We ran DFT (PBEsol) on MgGa2GeN4 (I-4) (+1.5% biaxial strain in the (001) plane, other dimensions held) and found that its mean distance to the nearest neighbour is 1.938 Å, its shortest distance from Ge to its first shell of neighbours is 1.897 Å and its longest distance from Ge to its first shell of neighbours is 1.897 Å. We ran DFT (PBEsol) on FeCoPd (P3m1) (uniaxial strain ∥ [0001]: +2%, transverse dimensions constant) and found that its mean distance to the nearest neighbour is 2.512 Å, its shortest distance from Fe to its first shell of neighbours is 2.452 Å and its longest distance from Fe to its first shell of neighbours is 2.655 Å. We ran DFT (PBEsol) on Ta5HfC3Si3 (Cm) (under biaxial strain of -3% in the (001) plane, other dimensions fixed) and found that its mean distance to the nearest neighbour is 2.224 Å, its shortest distance from Si to its first shell of neighbours is 2.353 Å and its longest distance from Si to its first shell of neighbours is 3.039 Å. When MgPb4Se3Te2 (Cm) (under +0.75% shear between [100] and [010]) is calculated with DFT (PBE), the mean distance to the nearest neighbour is 2.933 Å, the shortest distance from Te to its first shell of neighbours is 3.021 Å and the longest distance from Te to its first shell of neighbours is 3.428 Å. We ran DFT (PBEsol) on TiCr3Al2C2 (P3m1) (+3.38% shear strain between [1-100] and [11-20]) and found that its mean distance to the nearest neighbour is 2.124 Å, its shortest distance from Al to its first shell of neighbours is 2.633 Å and its longest distance from Al to its first shell of neighbours is 2.908 Å. We ran DFT (PBEsol) on rock-salt SrSe (Fm-3m) (under biaxial strain of +3% in the (001) plane, other dimensions fixed) and found that its mean distance to the nearest neighbour is 3.098 Å, its shortest distance from Sr to its first shell of neighbours is 3.098 Å and its longest distance from Sr to its first shell of neighbours is 3.191 Å. When In2TeS (Ima2) (under biaxial strain of +2.4% in the (001) plane, other dimensions fixed) is calculated with DFT (PBEsol), the mean distance to the nearest neighbour is 2.812 Å, the shortest distance from Te to its first shell of neighbours is 2.830 Å and the longest distance from Te to its first shell of neighbours is 2.830 Å. We ran PBE+D3(BJ) on 3R-NbS2 (R3m) (+2.25% shear strain between [0001] and [11-20]) and found that its mean distance to the nearest neighbour is 2.462 Å, its shortest distance from Nb to its first shell of neighbours is 2.460 Å and its longest distance from Nb to its first shell of neighbours is 2.471 Å. We ran DFT (PBEsol) on gamma-WO3 (under biaxial strain of +2% in the (001) plane, other dimensions fixed) and found that its mean distance to the nearest neighbour is 1.811 Å, its shortest distance from O to its first shell of neighbours is 1.800 Å and its longest distance from O to its first shell of neighbours is 2.101 Å. We ran DFT (PBE) on Na2FBr (Pmmn) (under biaxial strain of -2.4% in the (100) plane, other dimensions fixed) and found that its mean distance to the nearest neighbour is 2.476 Å, its shortest distance from Na to its first shell of neighbours is 2.326 Å and its longest distance from Na to its first shell of neighbours is 2.465 Å. We ran DFT (PBEsol) on NaCl-type LiH (under biaxial strain of -3% in the (111) plane, other dimensions fixed) and found that its mean distance to the nearest neighbour is 1.947 Å, its shortest distance from H to its first shell of neighbours is 1.947 Å and its longest distance from H to its first shell of neighbours is 1.947 Å. When an isolated sheet of ScSb3Te6 is calculated with DFT (PBEsol), the mean distance to the nearest neighbour is 2.928 Å, the height between the outermost atoms is 7.273 Å, the lattice constant a is 4.185 Å, the lattice constant b is 7.311 Å and the mean distance from the Sc site to its 6 nearest neighbours is 2.933 Å. When MgSn2O3 (P21/m) (uniaxial strain ∥ [010]: +2.4%, transverse dimensions constant) is calculated with PBE+D3(BJ), the mean distance to the nearest neighbour is 2.091 Å, the shortest distance from Mg to its first shell of neighbours is 1.991 Å and the longest distance from Mg to its first shell of neighbours is 2.060 Å. When Mn4GaAlB4 (C2/m) (under biaxial strain of +1.5% in the (010) plane, other dimensions fixed) is calculated with DFT (PBE), the mean distance to the nearest neighbour is 2.031 Å, the shortest distance from Ga to its first shell of neighbours is 2.376 Å and the longest distance from Ga to its first shell of neighbours is 2.939 Å. We ran PBE+D3(BJ) on Ga8Se5S3 (P3m1) and found that its mean distance to the nearest neighbour is 2.422 Å, its lattice constant a is 3.705 Å and its mean distance from the Ga site to its 4 nearest neighbours is 2.431 Å. When CaSnZr2O6 (Pmm2) (lattice parameters set to SrSnZr2O6 values) is calculated with DFT (PBE), the mean distance to the nearest neighbour is 2.112 Å and the mean distance from the Ca site to its 8 nearest neighbours is 2.659 Å. When Al8Te4Se3S (P3m1) (under biaxial strain of -3.6% in the (0001) plane, other dimensions fixed) is calculated with r2SCAN+D3(BJ), the mean distance to the nearest neighbour is 2.495 Å, the shortest distance from Te to its first shell of neighbours is 2.585 Å and the longest distance from Te to its first shell of neighbours is 2.587 Å. We ran DFT (PBEsol) on Nb (under biaxial strain of +1.5% in the (001) plane, other dimensions fixed) and found that its mean distance to the nearest neighbour is 2.860 Å, its shortest distance from Nb to its first shell of neighbours is 2.860 Å and its longest distance from Nb to its first shell of neighbours is 2.860 Å. When MnFePtPd5 (Pmmm) (lattice parameters set to MnFePtNi5 values) is calculated with DFT (PBEsol), the mean distance to the nearest neighbour is 2.519 Å and the mean distance from the Pd site to its 12 nearest neighbours is 2.527 Å. We ran DFT (PBEsol) on an isolated sheet of Re2S3Se and found that its mean distance to the nearest neighbour is 2.402 Å, its height between the outermost atoms is 3.410 Å, its lattice constant a is 3.029 Å, its lattice constant b is 5.706 Å and its mean distance from the Re site to its 6 nearest neighbours is 2.433 Å. We ran DFT (PBE) on paraelectric LiNbO3 (R-3c) (-3% biaxial strain in the (11-20) plane, other dimensions held) and found that its mean distance to the nearest neighbour is 1.919 Å, its shortest distance from Li to its first shell of neighbours is 1.905 Å and its longest distance from Li to its first shell of neighbours is 1.918 Å. When InGa2Al2P5 (R3m) (on the lattice of InGa2Al2As5) is calculated with DFT (PBEsol), the mean distance to the nearest neighbour is 2.463 Å and the mean distance from the P site to its 4 nearest neighbours is 2.494 Å. We ran DFT (PBE) on Pb2BiNbO6 (P4/mmm) (on the lattice of Ba2BiNbO6) and found that its mean distance to the nearest neighbour is 2.274 Å and its mean distance from the Pb site to its 12 nearest neighbours is 3.067 Å. We ran DFT (PBE) on Al2NP (R3m) (on the lattice of Ga2NP) and found that its mean distance to the nearest neighbour is 2.083 Å and its mean distance from the Al site to its first shell of neighbours is 2.173 Å. When an isolated sheet of Mg4I5Br3 (in-plane εxx = εyy = +4.5%) is calculated with DFT (PBE), the mean distance to the nearest neighbour is 2.859 Å, the height between the outermost atoms is 3.336 Å, the shortest distance from Mg to its first shell of neighbours is 2.765 Å and the longest distance from Mg to its first shell of neighbours is 2.993 Å. When Cu4InGa3O8 (C2/m) (under biaxial strain of +1.6% in the (001) plane, other dimensions fixed) is calculated with DFT-LDA, the mean distance to the nearest neighbour is 1.885 Å, the shortest distance from Cu to its first shell of neighbours is 1.832 Å and the longest distance from Cu to its first shell of neighbours is 1.847 Å. We ran DFT (PBEsol) on ScAlO3 (R3c) (lattice parameters set to InAlO3 values) and found that its mean distance to the nearest neighbour is 1.942 Å and its mean distance from the Sc site to its 6 nearest neighbours is 2.145 Å. When SnSi4C5 (R3m) (under biaxial strain of +2% in the (10-10) plane, other dimensions fixed) is calculated with DFT-LDA, the mean distance to the nearest neighbour is 1.918 Å, the shortest distance from Sn to its first shell of neighbours is 2.062 Å and the longest distance from Sn to its first shell of neighbours is 2.226 Å. We ran DFT (PBEsol) on ScGaN2 (P-4m2) (lattice parameters set to InGaN2 values) and found that its mean distance to the nearest neighbour is 2.031 Å and its mean distance from the Sc site to its 4 nearest neighbours is 2.092 Å. We ran DFT (r2SCAN) on SrMg3 (P63/mmc) (under biaxial strain of +2.25% in the (0001) plane, other dimensions fixed) and found that its mean distance to the nearest neighbour is 3.302 Å, its shortest distance from Mg to its first shell of neighbours is 3.205 Å and its longest distance from Mg to its first shell of neighbours is 4.208 Å. When BaCoSO (Cmcm) (under biaxial strain of +2% in the (100) plane, other dimensions fixed) is calculated with DFT (PBE), the mean distance to the nearest neighbour is 2.288 Å, the shortest distance from Ba to its first shell of neighbours is 2.962 Å and the longest distance from Ba to its first shell of neighbours is 3.330 Å. We ran DFT-LDA on Fe2GaAs (P21) (under biaxial strain of +2% in the (001) plane, other dimensions fixed) and found that its mean distance to the nearest neighbour is 2.323 Å, its shortest distance from Ga to its first shell of neighbours is 2.392 Å and its longest distance from Ga to its first shell of neighbours is 2.898 Å.